DFT results

Crystal; Space group; Theory; Result
zinc indium oxide ZnIn₅O₈; F-43m, no. 216; DFT-r2SCAN; "width of the clear window above the lowest plasmon 2.83 eV; width of the hyperbolic range of photon energy 0.00 eV; chroma C* 19; lightness L* 18; redness a* -2; yellowness b* -19"
Tm₂TeO₆; P4₂/mnm, no. 136; DFT-r2SCAN; "density 7.92 g/cm³; energy above competing phases 55 meV/atom"
GaAlSb2; I-42d; DFT-HSE06; computed band gap 1.42 eV
Rh₄In₃Ga intermetallic; P4/mmm, no. 123; r2SCAN+rVV10; volume 15.5 Å³/atom